First-principles data

* amorphous InGaZnO_x (In/Ga/Zn molar ratio 1/3/6), O atom (bonded to 1 In, 1 Ga and 1 Zn; 3.24 Å from the defect) at an O vacancy with one H 2.5 Å away (charge -1; as H on metal; the missing O was bonded to 1 Ga and 2 Zn; the metals nearest to the vacant site are Zn at 1.3 Å, Ga at 1.7 Å, Ga at 2.8 Å, Zn at 2.9 Å and Zn at 3.4 Å): r2SCAN (remark: not checked against measurements; a learned potential made the glass; metals trap two of the electrons, and in HSE06 such forms are almost never as stable as charge +1; without the cell's charged background, about 0.2 eV higher per unit of positive charge; with the core hole its sign may differ) initial-state O 1s core-level binding energy shift relative to the O average in the defect-free film 0.00 eV, change in the atom's initial-state O 1s binding energy on introducing the defect -0.25 eV
* amorphous InGaZnO₄, O atom (bonded to 2 In, 1 Ga and 1 Zn; to 1 In and 2 Ga without the defect; 2.39 Å from the defect) at an O vacancy with one H 2.3 Å away (charge -1; as H on metal; the missing O was bonded to 1 In and 2 Ga; the metals nearest to the vacant site are Ga at 1.5 Å, Zn at 1.6 Å, Zn at 2.3 Å, Ga at 2.5 Å and Ga at 3.0 Å): r2SCAN (remark: not checked against measurements; a learned potential made the glass; metals trap two of the electrons, and in HSE06 such forms are almost never as stable as charge +1; without the cell's charged background, about 0.2 eV higher per unit of positive charge; with the core hole its sign may differ) initial-state O 1s core-level binding energy shift relative to the O average in the defect-free film -0.17 eV, change in the atom's initial-state O 1s binding energy on introducing the defect -0.09 eV
* amorphous InGaZnO_x (In/Ga/Zn molar ratio 1/4/1), O atom (neighbours Ga at 1.88 Å (which has 4 O), Ga at 1.92 Å (4 O), Ga at 1.95 Å (5 O); 2.45 Å from the defect) at an O vacancy holding one H (charge -1; as H on metal; the missing O was bonded to 2 Ga and 1 Zn; nearest metals Ga at 1.3 Å, Ga at 1.7 Å, Zn at 2.1 Å, Ga at 3.0 Å and Ga at 3.5 Å): r2SCAN (remark: not checked against measurements; a learned potential made the glass; metals trap two of the electrons, and in HSE06 such forms are almost never as stable as charge +1; without the cell's charged background, about 0.2 eV higher per unit of positive charge; with the core hole its sign may differ) initial-state O 1s core-level binding energy shift relative to the O average in the defect-free film 0.61 eV, change in the atom's initial-state O 1s binding energy on introducing the defect 0.77 eV
* a-In-Zn-O (cation ratio In:Zn = 2:1), O atom (neighbours Zn at 1.88 Å (which has 4 O), In at 2.09 Å (5 O), In at 2.13 Å (6 O); 3.49 Å from the defect) at an O vacancy (charge +2; the missing O was bonded to 3 In; nearest metals In at 2.1 Å, In at 2.5 Å, In at 2.8 Å, Zn at 3.0 Å and Zn at 3.3 Å): r2SCAN (remark: not checked against measurements; a learned potential made the glass; includes a lasting rearrangement of the glass; without the cell's charged background, about 0.2 eV higher per unit of positive charge; with the core hole its sign may differ) initial-state O 1s core-level binding energy shift relative to the O average in the defect-free film -0.26 eV, change in the atom's initial-state O 1s binding energy on introducing the defect -0.49 eV
* amorphous InGaZnO_x (In/Ga/Zn molar ratio 2/3/1), O atom (bonded to 1 In, 1 Ga and 2 Zn; 2.80 Å from the defect) at an O vacancy (charge +2; the missing O was bonded to 2 In, 1 Ga and 1 Zn; nearest metals In at 2.1 Å, Ga at 2.2 Å, In at 2.3 Å, Zn at 2.6 Å and In at 3.2 Å): r2SCAN (remark: not checked against measurements; a learned potential made the glass; without the cell's charged background, about 0.2 eV higher per unit of positive charge; with the core hole its sign may differ) initial-state O 1s core-level binding energy shift relative to the O average in the defect-free film 0.18 eV, change in the atom's initial-state O 1s binding energy on introducing the defect 0.29 eV
* a-In-Ga-O (cation ratio In:Ga = 1:1), O atom (bonded to 1 In and 2 Ga; 3.45 Å from the defect) at interstitial H (charge +1; as a hydroxyl; nearest metals Ga at 2.4 Å, Ga at 2.5 Å, In at 2.6 Å, In at 2.6 Å and In at 2.7 Å): r2SCAN (remark: not checked against measurements; a learned potential made the glass; without the cell's charged background, about 0.2 eV higher per unit of positive charge; with the core hole its sign may differ) initial-state O 1s core-level binding energy shift relative to the O average in the defect-free film 0.53 eV, change in the atom's initial-state O 1s binding energy on introducing the defect -0.02 eV
* amorphous Ga-Zn oxide (Ga:Zn = 5:1), O atom (of a hydroxyl; neighbours Ga at 1.99 Å (which has 5 O), Zn at 2.09 Å (5 O); H at 0.974 Å; 0.97 Å from the defect) at interstitial H (charge -1; as a hydroxyl; nearest metals Ga at 2.5 Å, Ga at 2.5 Å, Ga at 2.5 Å, Zn at 2.6 Å and Ga at 3.2 Å): r2SCAN (remark: not checked against measurements; a learned potential made the glass; metals trap two of the electrons; without the cell's charged background, about 0.2 eV higher per unit of positive charge; with the core hole its sign may differ) initial-state O 1s core-level binding energy shift relative to the O average in the defect-free film 0.27 eV, change in the atom's initial-state O 1s binding energy on introducing the defect -0.09 eV
* amorphous In-Ga-Zn oxide (In:Ga:Zn = 3:2:1), O atom (neighbours Zn at 1.98 Å (which has 4 O), In at 2.11 Å (5 O), In at 2.24 Å (5 O), In at 2.26 Å (5 O); 2.55 Å from the defect) at an O vacancy holding one H (charge -1; as H on metal; the missing O was bonded to 1 In, 1 Ga and 2 Zn; nearest metals Ga at 1.8 Å, Zn at 2.1 Å, In at 2.4 Å, Zn at 2.7 Å and Ga at 3.2 Å): r2SCAN (remark: not checked against measurements; a learned potential made the glass; it may ionize in a larger cell; metals trap two of the electrons, and in HSE06 such forms are almost never as stable as charge +1; without the cell's charged background, about 0.2 eV higher per unit of positive charge; with the core hole its sign may differ) initial-state O 1s core-level binding energy shift relative to the O average in the defect-free film 0.38 eV, change in the atom's initial-state O 1s binding energy on introducing the defect 0.45 eV